amorphous InZnO_x (In/Zn = 2/1), In atom (with a share of the trapped electrons; neighbours O at 2.15, 2.15, 2.19 and 2.59 Å; nearest metal In at 2.78 Å; 3.63 Å from the defect) at interstitial H (charge -1; as a hydroxyl; nearest metals Zn at 2.4 Å, In at 2.5 Å, Zn at 2.8 Å, Zn at 2.8 Å and Zn at 2.9 Å); LAK ΔSCF on r²SCAN geometries (remark: not checked against measurements; a learned potential made the glass; it may ionize in a larger cell; metals trap two of the electrons, and in HSE06 such forms are almost never as stable as charge +1; includes a lasting rearrangement of the glass; without the cell's charged background, about 0.2 eV higher per unit of positive charge); core-level In 3d binding-energy shift (relative to its element's mean in the defect-free film) -0.23 eV
amorphous InGaO_x (In/Ga = 1/1), metal atom (of those within 4 Å) whose 1s level changes most at interstitial H (charge +1); LAK ΔSCF on r²SCAN geometries (remark: not checked against measurements; a learned potential made the glass; without the cell's charged background, about 0.2 eV higher per unit of positive charge; some sites include a lasting rearrangement of the glass); core-level In 3d binding-energy shift (relative to its element's mean in the defect-free film, lowest of 19 sites where that is In) -0.33 eV; core-level In 3d binding-energy shift (relative to its element's mean in the defect-free film, highest of 19 sites where that is In) 0.77 eV; core-level In 3d binding-energy shift (relative to its element's mean in the defect-free film, mean over the 13 sites where it's bonded to 5 O) 0.38 eV; core-level In 3d binding-energy shift (relative to its element's mean in the defect-free film, mean over the 5 sites where it's bonded to 6 O) 0.14 eV
non-crystalline In–Ga–Zn oxide with [In]:[Ga]:[Zn] = 3:2:1, random atom, defect-free; r²SCAN ΔSCF (remark: not checked against measurements; a learned potential made the glass); core-level In 3d binding-energy shift (relative to its element's mean in the defect-free film, mean over 16 sites) 0.05 eV; core-level In 3d binding-energy shift (relative to its element's mean in the defect-free film, lowest of 16 sites) -0.51 eV; core-level In 3d binding-energy shift (relative to its element's mean in the defect-free film, highest of 16 sites) 0.47 eV; scatter (1σ) of the core-level In 3d binding-energy shift (over 16 sites) 0.24 eV; core-level In 3d binding-energy shift (relative to its element's mean in the defect-free film, mean over the 7 sites where it's bonded to 5 O) 0.17 eV; core-level In 3d binding-energy shift (relative to its element's mean in the defect-free film, mean over the 8 sites where it's bonded to 6 O) -0.08 eV
amorphous InZnO_x (In/Zn = 5/1), In atom (with a share of the trapped electrons; neighbours O at 2.07, 2.15, 2.23 and 2.62 Å; H at 2.18 Å; nearest metal In at 2.97 Å; 1.72 Å from the defect) at an O vacancy holding one H (charge -1; as H on metal; the missing O was bonded to 4 In; nearest metals In at 1.7 Å, In at 2.4 Å, In at 2.4 Å, In at 2.8 Å and Zn at 3.4 Å); LAK ΔSCF on r²SCAN geometries (remark: not checked against measurements; a learned potential made the glass; metals trap two of the electrons, and in HSE06 such forms are almost never as stable as charge +1; without the cell's charged background, about 0.2 eV higher per unit of positive charge); core-level In 3d binding-energy shift (relative to its element's mean in the defect-free film) -0.25 eV
glassy In2O3, In atom (with a share of the trapped electrons; neighbours O at 2.10, 2.20, 2.27 and 2.29 Å; nearest metal In at 2.83 Å; 3.26 Å from the defect) at interstitial H (charge -1; as a hydroxyl; nearest metals In at 2.6 Å, In at 2.7 Å, In at 2.9 Å, In at 3.2 Å and In at 3.2 Å); HSE06 ΔSCF on r²SCAN geometries (remark: not checked against measurements; a learned potential made the glass; metals trap two of the electrons, and in HSE06 such forms are almost never as stable as charge +1; includes a lasting rearrangement of the glass; without the cell's charged background, about 0.2 eV higher per unit of positive charge); core-level In 3d binding-energy shift (relative to its element's mean in the defect-free film) -0.22 eV
amorphous InGaO_x (In/Ga = 3/1), In atom (neighbours O at 2.06, 2.10, 2.18 and 2.29 Å; H at 1.74 Å; nearest metal In at 3.20 Å; 1.74 Å from the defect) at an O vacancy holding one H (charge -1; as H on metal; the missing O was bonded to 4 In; nearest metals In at 1.7 Å, In at 2.3 Å, In at 2.4 Å, In at 2.7 Å and In at 3.2 Å); LAK ΔSCF on r²SCAN geometries (remark: not checked against measurements; a learned potential made the glass; it may ionize in a larger cell; metals trap two of the electrons, and in HSE06 such forms are almost never as stable as charge +1; without the cell's charged background, about 0.2 eV higher per unit of positive charge); core-level In 3d binding-energy shift (relative to its element's mean in the defect-free film) -0.54 eV